{"compound": "CdSeTe2Zn2 (11-20) surface", "space_group": "P3m1", "system": "film thickness 4.3 Å", "method": "DFT (PBEsol)", "mean distance to the nearest neighbour [Å]": 2.501, "distance between the film's outermost nuclei [Å]": 3.010, "shortest distance between two atoms [Å]": 2.373}
{"compound": "magnesium zinc oxide (MgZnO2)", "space_group": "R-3m", "system": "(10-10) facet, film thickness 5.2 Å", "method": "DFT (PBEsol)", "ionization energy [eV]": 4.08}